At the CCSD(T)//ωB97X-D3(BJ) level, the gas-phase dissociative ionization e⁻ + SiEtCl3 → SiCl3 + C2H5⁺ + 2 e⁻ (remark: not checked against measurements) shows a thermochemical onset at 0 K of 12.00 eV. At the CCSD(T)//ωB97X-D3(BJ) level, the gas-phase dissociative ionization e⁻ + Pd(allyl)F → PdF + allyl⁺ + 2 e⁻ (remark: not checked against measurements) shows a thermochemical onset at 0 K of 11.16 eV. At the ωB97M-V//ωB97X-D3(BJ) level, the gas-phase ion-pair formation e⁻ + FeCpEt(CO) → FeCp(CO)⁺ + C2H5⁻ + e⁻ (remark: not checked against measurements; a ground state's spin is unsure) shows a thermochemical onset at 0 K of 8.88 eV. According to PBE0-D3(BJ)//ωB97X-D3(BJ), the gas-phase dissociative ionization e⁻ + GeCl2(PMe3) → GeCl(PMe3)⁺ + Cl + 2 e⁻ (remark: not checked against measurements) has a thermochemical onset at 0 K of 10.02 eV. According to PBE0-D3(BJ)//ωB97X-D3(BJ), the gas-phase reaction e + CH$_2$CHO → CHCHO + H⁺ + 2e (parent molecule: vinoxy radical) (remark: not checked against measurements; a species has a lower, rearranged form) has a thermochemical onset at 0 K of 18.22 eV. At the B2GP-PLYP-D3(BJ)//ωB97X-D3(BJ) level, the gas-phase ion-pair formation e⁻ + SiPh(OMe)2 → Si(OMe)2⁺ + Ph⁻ + e⁻ (remark: not checked against measurements) shows a thermochemical onset at 0 K of 9.57 eV. At the r²SCAN-D4//ωB97X-D3(BJ) level, Cl⁻ production by DEA to gas-phase AsOCl$_2$ with AsOCl as the neutral fragment (remark: not checked against measurements) shows a thermochemical onset at 0 K of -2.05 eV. At the r²SCAN-D4//ωB97X-D3(BJ) level, the gas-phase dissociative ionization e⁻ + RuCp(SiH3)(CO)2 → RuCp(SiH3)(CO)⁺ + CO + 2 e⁻ (remark: not checked against measurements) shows a thermochemical onset at 0 K of 9.40 eV.